r2SCAN+rVV10 predicts that a parallel-plate capacitor of wurtzite-type AlN(0001) with both Cu(111) plates grounded (8 cation planes thick, fcc Cu strained to fit the film, abrupt single-domain model) (remark: not checked against measurements) has an out-of-plane polarization in the film's middle as a share of the bulk's of 99 %. HSE06 + transition-state theory with a kT/h prefactor predicts that a threefold-coordinated Si with two C and one N neighbours and an unpaired dangling bond, near the nitrided SiO2/4H-SiC(11-20) interface (0.6 Å into the 4H-SiC from interface 1, total charge +1, reaction: Si-H + H in a bond of the channel → bare Si + H2) (remark: one path at one site in one model; the bonds that change differ from those named; this method missed its lab check) has a log10 of the zero-point-corrected forward rate per second (at 125 °C) of 3.9, a log10 of the zero-point-corrected forward rate per second (at 400 °C) of 7.8, a log10 of the zero-point-corrected reverse rate per second (at 125 °C) of 0.2 and a log10 of the zero-point-corrected reverse rate per second (at 400 °C) of 5.6. HSE06-D3(BJ)//r2SCAN+rVV10 gives the reaction BH3(g) → BH2* + H* (dissociative adsorption; BH2 goes to the Sn atom and H to the Ge atom) at the two atoms of one dimer (bare Ge and bare Sn) on 2×1-reconstructed clean Ge(001) (2.56 nm² cell) (remark: not checked against measurements) a reaction energy (from the separated reactants to the product) of -1.17 eV. r2SCAN+rVV10//rev-vdW-DF2 predicts that CH3CH2C(ads) on TaSi2(10-12) with Si termination (remark: the same calculation in rev-vdW-DF2 missed its lab check) has a formation energy (against CH4(g) and H2(g)) of 2.08 eV. PBEsol gives FeB-type HfSi in Pnma (remark: not checked against measurements) a product ρλ of resistivity and mean free path (constant mean free path, along a) of 31.2 ×10⁻¹⁶ Ω m², a product ρλ of resistivity and mean free path (constant mean free path, along b) of 28.9 ×10⁻¹⁶ Ω m², a product ρλ of resistivity and mean free path (constant mean free path, along c) of 31.7 ×10⁻¹⁶ Ω m² and a product ρλ of resistivity and mean free path (constant mean free path, averaged over directions) of 30.6 ×10⁻¹⁶ Ω m². r2SCAN predicts that an In atom (bonded to 5 O at 2.11 to 2.18 Å) in underdense amorphous InGaZnO4 of density 5.24 g/cm³ (defect-free, quenched sample 8) (remark: such values missed their lab check, which had only other elements; a learned potential made the glass) has a quadrupole coupling C_Q of ¹¹⁵In of 253 MHz and a field-gradient asymmetry η of 0.48. harmonic transition-state theory on r2SCAN+rVV10//rev-vdW-DF2 predicts that the migration of one CH3CH(CH2)CH3 group from surface-bound Al(CH3CH(CH2)CH3)3Cl to surface-bound TiCl3 to produce Al(CH3CH(CH2)CH3)2Cl* and Ti(CH3CH(CH2)CH3)Cl3* on the Al-terminated Al3Ti(110) slab (remark: the same calculation in rev-vdW-DF2 missed its lab check on barriers; may include the slab's own magnetism; only an estimate, as no saddle converged) has a log10 of the forward rate constant in s⁻¹ (200 °C, per site at unit coverages) of 3.1, a log10 of the forward rate constant in s⁻¹ (300 °C, per site at unit coverages) of 4.6 and a log10 of the forward rate constant in s⁻¹ (400 °C, per site at unit coverages) of 5.7. B2GP-PLYP-D3(BJ)//ωB97X-D3(BJ) predicts that the gas-phase dissociative ionization e⁻ + ZnPh2 → ZnPh + Ph⁺ + 2 e⁻ (remark: not checked against measurements) has a thermochemical threshold energy at 0 K of 11.77 eV. CCSD(T)//ωB97X-D3(BJ) predicts that the gas-phase dissociative electron attachment e⁻ + SiEt2Cl2 → SiEtCl2 + C2H5⁻ (remark: not checked against measurements) has a thermochemical threshold energy at 0 K of 4.07 eV. RPBE//rev-vdW-DF2 gives the reaction SiBrCl3* → SiBrCl2* + Cl* on Si-terminated NbSi2(10-12) (remark: not checked against measurements) a reaction energy (each species adsorbed separately) of -0.72 eV. r2SCAN+rVV10 predicts that N on Mo's site in free-standing monolayer MoSi2N4 (remark: such values missed their lab check) has a transition level above valence band (-1/-2) of 2.17 eV, a transition level below conduction band (-1/-2) of -0.27 eV and a transition level relative to the vacuum level (-1/-2) of -3.30 eV. rev-vdW-DF2 gives the reaction Mo((CH3)3CN)2N* → Mo((CH3)3CN)N* + (CH3)3CN* on Mo/N-terminated β-Mo2N(001) (remark: this method puts whole depositions too far uphill; the program warned about an electronic state) a reaction energy (each species adsorbed separately) of 0.18 eV. ωB97M-V/SMD//B3LYP-D4 predicts that the first transition state in the aqueous cleavage of the Si-O bond of Si(OH)3-OCH3 (a cluster model of deposited SiO2) by HF (3 further explicit waters, etchant at 1 mol/L, associative path; at this point: Si-F forms) has a Si-O Wiberg bond order (bond to the leaving group) of 0.66, an intrinsic atomic orbital charge on the central Si of 1.91 e, an intrinsic atomic orbital charge on the leaving O of -0.79 e and a Si-F Wiberg bond order (forming bond) of 0.21. ωB97M-V//ωB97X-D3(BJ) gives the gas-phase dissociation PH2(tBu)⁺ → PH2⁺ + tBu (remark: not checked against measurements) a dissociation energy at 0 K of 3.87 eV. DD-PBE0 on HSE06 geometries gives Ge incorporated on the N sublattice (Ge_N) in AlN (charge 0, spin 1/2, about C1 symmetry, nucleus: Al with 3 N at 1.87 to 1.89 Å and 1 Ge at 2.24 Å, 2.24 Å from the atom with the most spin) (remark: the isotropic part lacks core polarization) an isotropic ²⁷Al hyperfine coupling a of -9.32 MHz and an axial ²⁷Al hyperfine coupling b (A∥ = a + 2b) of 1.98 MHz. harmonic transition-state theory on optB88-vdW//rev-vdW-DF2 gives the reaction RhCl(PF3)2* + AlCl2* → Rh(PF3)2* + AlCl3* on Al/Rh-terminated RhAl(110) (remark: the same calculation in rev-vdW-DF2 missed its lab check on barriers) a log10 of the backward rate constant in s⁻¹ (300 °C, per site at unit coverages) of 7.1.